Task: estimate the DFT-LDA result for TiMo₂TaSi₄ (titanium molybdenum tantalum silicide) (Pmm2, #25) ((100) in-plane biaxial strain of +2.4%).
Answer: electronic density of states near the Fermi level (within about 0.2 eV) 0.498 states/eV per atom

Q: What does PET-OMAD-S (machine-learned potential) give for intermetallic Ta₃Pd₂ (I4/mmm, #139) ((100) in-plane biaxial strain of +1.5%)?
A: The E_strained − E_unstrained is 3.510 meV/atom and the average of the two in-plane principal stresses (tension taken as positive) is 2.312 GPa.